With HSE, we obtain for KAgUTe3 (Cmcm) a calculated minimum direct energy gap of 1.67 eV.
With r²SCAN, we obtain for Lu2Ir3Si5 (Ibam) an unscreened Drude plasma frequency ħω_p of 2.63 eV, a lowest bare plasma energy over all polarisations of 2.39 eV, a lowest plasmon energy of 19.95 eV, a percentage of solar radiation absorbed by an opaque slab of 51 %, a luminous transmittance of a 10 nm thick film of 37 % and an energy width ΔE of the hyperbolic window of 0.00 eV.
Calculations on Ba2InCrTe5 (Cmc21) with r2SCAN+rVV10 yield a separation of the two highest valence bands in the VBM spin channel of 0.07 eV.
Calculations on Pb3TeO6 (R-3) with r²SCAN yield an effective mass of electrons of 1.00 m_0.
Calculations on Y3ZrS6 (R-3) with r²SCAN yield a Js of 0.047 T and a spin polarization P at the Fermi energy of 93 %.
With r²SCAN, we obtain for Ca3Pd2Zn2As4 (P-3m1) an average QTAIM atomic volume of Ca of 14.0 Å³, an average QTAIM atomic volume of Pd of 23.4 Å³, an average QTAIM atomic volume of Zn of 15.5 Å³ and an average QTAIM atomic volume of As of 28.4 Å³.
Calculations on LaHf2Rh2 (I4/mmm) with r²SCAN yield an average QTAIM atomic volume of La of 23.7 Å³, an average QTAIM atomic volume of Hf of 16.3 Å³ and an average QTAIM atomic volume of Rh of 27.6 Å³.
Calculations on CaZn2Sn2 (C2/m) with r²SCAN yield a D(EF) of 0.085 per eV per atom.
With r²SCAN, we obtain for CuGa2AsSe2 (I-4m2) an electron DOS mass mde of 0.051 m_0, a NC (300 K) of 2.9e+17 per cm³, a CB1–CB2 separation of 1.53 eV, a mh* of 0.57 m_0, an effective hole mass for density of states calculations of 1.3 m_0 and a 300 K effective density of valence-band states NV of 3.6e+19 per cm³.
With r2SCAN+rVV10, we obtain for C14H20Co3N22O10 (P-1) a Co–O nearest-neighbor distance of 2.06 angstrom.
Calculations on Ba2AuGa (P21/m) with r²SCAN yield an imaginary part of the interband dielectric function at 0.5 eV of 52, an imaginary part of the interband dielectric function at 0.75 eV of 37, an imaginary part of the interband dielectric function at 1 eV of 21, an imaginary part of the interband dielectric function at 1.25 eV of 19, an imaginary part of the interband dielectric function at 1.5 eV of 18 and an imaginary part of the interband dielectric function at 2 eV of 12.
Calculations on BaPdF6 (barium hexafluoropalladate(IV)) (R-3) with r²SCAN yield a mean Bader charge on barium atoms of 1.79 e, a mean Bader charge on palladium atoms of 1.89 e and a mean Bader charge on fluorine atoms of -0.61 e.
Calculations on CuAg9 (Pmmm) with r²SCAN yield a nearest-neighbour spacing d(Ag–Ag) of 2.70 angstrom and a Cu–Ag nearest-neighbor distance of 2.78 angstrom.
Calculations on Ti5MnAl2 (I4/mmm) with r²SCAN yield an imaginary part of the interband dielectric function at 0.5 eV of 41, an imaginary part of the interband dielectric function at 0.75 eV of 38, an imaginary part of the interband dielectric function at 1 eV of 33, an imaginary part of the interband dielectric function at 1.25 eV of 35, an imaginary part of the interband dielectric function at 1.5 eV of 29 and an imaginary part of the interband dielectric function at 2 eV of 27.
Calculations on La2RhPd3Ga4 (P-4m2) with r²SCAN yield an elastic stiffness C11 of 149 GPa, an elastic stiffness C12 of 81.4 GPa, an elastic stiffness C13 of 104 GPa, an elastic stiffness C33 of 136 GPa, an elastic stiffness C44 of 37.3 GPa and an elastic stiffness C66 of 15.0 GPa.
Calculations on La3CrIn3Ge2 (P-62m) with r²SCAN yield a largest magnetic moment from the spin density integrated over an atomic sphere of 3.64 μ_B.